DFT results

1. KLa2NbO6 (C2/m), +1% biaxial strain parallel to (001): DFT (PBEsol) lowest zone-centre optic mode frequency (negative when imaginary) 89.32 cm⁻¹
2. Zr2RuRh (Fm-3m): SG4 lowest zone-centre optic mode frequency (negative when imaginary) 141.2 cm⁻¹
3. HfPdGe (P63mc): DFT (r2SCAN) ρ_0λ along c 44.10 10⁻¹⁶ Ω m²
4. Ba2Ca2SiGeS8 (Pm): hybrid DFT (HSE06) lowest zone-centre optic mode frequency (negative when imaginary) -66.17 cm⁻¹
5. MgLaPdSi2 (I-4m2): DFT (PBEsol) mean atomic volume 18.8 Å³ per atom
6. ordered P2Se0.5S0.5 (P-1): HSE06+D3(BJ) computed bandgap energy 0.77 eV
7. Ta2Nb2Co (I4/mmm): r2SCAN+rVV10 mean atomic volume 16.2 Å³ per atom
8. ScSbS2 (P1): PET-MAD-S 1.6 (machine-learned potential) (remark: doubtful; without LO-TO splitting) highest phonon wavenumber at q = 0 (without LO–TO splitting) 347 cm⁻¹